DFT results

Compound & Symmetry & Theory & Result \\
\hline
Ag4GeTe3 & Cc & r²SCAN+rVV10 shifted to the HSE06 gap & n (λ = 589 nm, E at 39° to a) 3.78; n(589 nm) at 35° from c 3.42; RI at 589 nm (along b) 3.54 \\
orthorhombic tantalum bromide Ta3Br7 & Cmce & r²SCAN+rVV10 shifted to the HSE06 gap & a-axis refractive index at 589 nm 4.86; RI at 589 nm (along b) 2.96; refractive index at 589 nm for light polarized along c 1.84 \\
monoclinic TlBiGeS3 & P2_1/m & r²SCAN shifted to the HSE06 gap + spin-orbit coupling & n (λ = 589 nm, E at 16° to a) 3.93; n(589 nm) at 29° from c 4.08; RI at 589 nm (along b) 4.39 \\
tetragonal Sr8Bi4H2O & I4/mmm & r²SCAN+rVV10 shifted to the HSE06 gap & ordinary refractive index at 589 nm 3.53; refractive index at 589 nm for light polarized along c 3.50 \\
orthorhombic KPSeS2 & Immm & r²SCAN+rVV10 shifted to the HSE06 gap & a-axis refractive index at 589 nm 2.44; RI at 589 nm (along b) 2.29; refractive index at 589 nm for light polarized along c 2.50 \\
tetragonal NaAc(CN2)2 & I422 & r²SCAN shifted to the HSE06 gap & ordinary refractive index at 589 nm 2.13; refractive index at 589 nm for light polarized along c 1.80 \\
hexagonal Ba3Ca3As4P2 & P-62m & r²SCAN+rVV10 shifted to the HSE06 gap & ordinary refractive index at 589 nm 2.90; refractive index at 589 nm for light polarized along c 3.94 \\
K2PbBr4 & Cmmm & r²SCAN shifted to the HSE06 gap + spin-orbit coupling & a-axis refractive index at 589 nm 1.86; RI at 589 nm (along b) 1.89; refractive index at 589 nm for light polarized along c 1.92 \\
monoclinic thallium mercury tin bromide Tl2HgSnBr4 & C2/m & r²SCAN+rVV10 shifted to the HSE06 gap & n (λ = 589 nm, E at 29° to a) 2.63; n(589 nm) at 50° from c 2.76; RI at 589 nm (along b) 2.86 \\
tetragonal silver magnesium oxide Ag2MgO4 & I4_1/a & r²SCAN shifted to the HSE06 gap & ordinary refractive index at 589 nm 3.04; refractive index at 589 nm for light polarized along c 3.42 \\
triclinic CsH3P2O7·H2O & P-1 & r²SCAN shifted to the HSE06 gap & n (λ = 589 nm, E at 39° to a) 1.50; refractive index at 589 nm in a direction 33° from the b axis 1.53; n(589 nm) at 50° from c 1.54 \\
orthorhombic La2SnO2Se3 & Pnma & r²SCAN shifted to the HSE06 gap & a-axis refractive index at 589 nm 2.78; RI at 589 nm (along b) 3.04; refractive index at 589 nm for light polarized along c 2.72 \\
monoclinic cesium iron zirconium selenide CsFeZrSe3 & P2_1/m & r²SCAN+rVV10 shifted to the HSE06 gap & n(589 nm) at 22° from c 2.55; n (λ = 589 nm, E at 48° to a) 3.13; RI at 589 nm (along b) 3.72 \\
monoclinic NaSbBr4 & C2 & r²SCAN+rVV10 shifted to the HSE06 gap & n (λ = 589 nm, E at 23° to a) 2.23; RI at 589 nm (along b) 2.25; n(589 nm) at 33° from c 2.35 \\
NaCo3(HPO4)2(PO4) & C2/c & r²SCAN+U shifted to the HSE06 gap & n(589 nm) at 39° from c 1.69; n (λ = 589 nm, E at 15° to a) 1.70; RI at 589 nm (along b) 1.73 \\
triclinic C26H32N4NiO4P2S4 & P-1 & r²SCAN+rVV10 shifted to the HSE06 gap & n(589 nm) at 40° from c 1.72; n(589 nm) at 62° from c 1.83; refractive index at 589 nm in a direction 27° from the b axis 1.94 \\